{"compound": "GaF3 (01-12) facet at its site of sixfold coordination", "system": "reaction Ga* + 3 F* + 3 HNMe2(g) → Ga vacancy + Ga(NMe2)3(g) + 3 HF(g) at a top Ga atom (originally bonded to 6 F), 2.01 nm² cell", "method": "rev-vdW-DF2//r2SCAN+rVV10", "remark": "r2SCAN+rVV10 missed its lab check on which materials etch", "total reaction energy per atom removed [eV]": 5.00}
{"compound": "SnF4(001)", "system": "reaction Sn* + 4 F* + 3 C2H6(g) → Sn vacancy + SnF(C2H5)3(g) + 3 HF(g) at a top Sn atom (originally bonded to 6 F), 1.65 nm² cell", "method": "r2SCAN+rVV10", "remark": "this method missed its lab check on which materials etch", "total reaction energy per atom removed [eV]": 6.80}
{"compound": "bulk ScF3", "space_group": "Pm-3m", "system": "etch reaction ScF3(s) + 3 Hacnac(g) → Sc(acnac)3(g) + 3 HF(g) (acnac = 4-iminopent-2-en-2-olate)", "method": "HSE06-D3(BJ)//r2SCAN+rVV10", "remark": "only r2SCAN+rVV10 has a lab check's verdict", "total reaction energy per atom removed [eV]": 3.26}
{"compound": "α-AlF3(01-12), five-coordinated site", "system": "reaction Al* + 3 F* + 3 iPrOH(g) → Al vacancy + Al(OiPr)3(g) + 3 HF(g) at a top Al atom (originally bonded to 5 F), 1.92 nm² cell", "method": "ωB97M-V//r2SCAN+rVV10", "remark": "r2SCAN+rVV10 missed its lab check on which materials etch", "total reaction energy per atom removed [eV]": 6.88}
{"compound": "fluorinated (-111)-oriented slab of monoclinic HfO2 with 18.3 × 10¹⁴ fluorine atoms per cm²", "system": "reaction Hf* + 4 F* + Ga(NMe2)3(g) → Hf vacancy + HfF3(NMe2)(g) + GaF(NMe2)2(g) at a top Hf atom (originally bonded to 6 F; already out on the surface, 6.3 Å from its lattice site), in a rebuilt form of the surface, 1.31 nm² cell", "method": "HSE06-D3(BJ)//r2SCAN+rVV10", "remark": "r2SCAN+rVV10 missed its lab check on which materials etch; the surface has many rebuilt forms, and lower ones may exist; the surface is metastable, as it has a lower form", "total reaction energy per atom removed [eV]": 2.82}
{"compound": "HfF4(100) slab with one more HfF4 unit", "system": "reaction Hf* + 4 F* + 3 HCOOH(g) → HfF(HCOO)3(g) + 3 HF(g) at the added Hf atom (originally bonded to 6 F), 1.52 nm² cell", "method": "ωB97M-V//r2SCAN+rVV10", "remark": "r2SCAN+rVV10 missed its lab check on which materials etch", "total reaction energy per atom removed [eV]": 2.46}
{"compound": "bulk solid phase of CuCl2", "space_group": "C2/m", "system": "etch reaction CuCl2(s) + 2 NH3(g) → Cu(NH2)2(g) + 2 HCl(g)", "method": "RPBE//r2SCAN+rVV10", "remark": "only r2SCAN+rVV10 has a lab check's verdict", "total reaction energy per atom removed [eV]": 1.95}
{"compound": "NiF2(110)", "system": "reaction Ni* + 2 F* + HI(g) → Ni vacancy + NiFI(g) + HF(g) at a top Ni atom (originally bonded to 5 F), 1.20 nm² cell", "method": "HSE06-D3(BJ)//r2SCAN+rVV10", "remark": "r2SCAN+rVV10 missed its lab check on which materials etch", "total reaction energy per atom removed [eV]": 4.37}